DFT results

Q: What does r2SCAN give for Ti2RhPdGa2 (space group P-6m2)?
A: The color coordinate L* is 79, the CIELAB a* (+ red, − green) is 2, the colour coordinate b* is 0.00 and the CIELAB chroma C* is 2.